Computed values

Task: estimate the r2SCAN+rVV10 result for tetragonal Zn₂TeS in P4₁2₁2.
Answer: ΔEf -0.66 eV atom⁻¹